Formula  Symmetry  Functional  Elastic tensor component C46 [GPa]
Cu2InSe3  Cc  r²SCAN  -7.8